Crystal  Space group  System  Method  Remark  Result
rhombohedral Ga$_2$Al$_2$NP$_3$ (11-20)  R3m, rhombohedral  d$_{slab}$ = 3.7 Å  HISS  -  electron affinity (EA) 3.20 eV
monoclinic Sn$_2$Se$_3$Te  Pm, monoclinic  Al$_{Sn}$ center (next to 5 Se and 1 Te), site fraction 1/8  HSE06+D3(BJ)  doubtful: it includes the strain energy of another functional's geometry  energy of substitution -0.58 eV
trigonal TlCdAsBr$_6$  P312, trigonal  Br$_{i}^{0}$ center, 27-atom supercell  HSE06  -  computed width of the largest electronic gap close to E$_F$ 2.869 eV; computed E$_{gap}$ (HOMO-LUMO) 0.000 eV
rhombohedral CaTlSCl  R3m, rhombohedral  -  LDA  doubtful: it includes the strain energy of another functional's geometry  enthalpy of formation -1.67 eV/atom
triclinic Pb$_2$VO$_2$F$_5$  P-1, triclinic  Ag$_{Pb}$ center (site 1 of 2), site fraction 1/8  LDA+U  -  computed width of the largest electronic gap close to E$_F$ 2.447 eV; computed E$_{gap}$ (HOMO-LUMO) 0.281 eV
HfCrRuAl  F-43m  (110) surface, 6.6 Å film  r2SCAN  -  surface energy σ 2.39 J m-2
orthorhombic Rh$_2$PtCuAl$_8$  C222, orthorhombic  Pd$_{Cu}$ center, site fraction 1/4  BEEF-vdW  doubtful: it includes the strain energy of another functional's geometry  energy of substitution -1.03 eV
tetragonal Fe$_3$Co$_2$Ni (110)  P4mm, tetragonal  d$_{slab}$ = 6.9 Å  PBEsol  -  surface energy σ 2.76 J m-2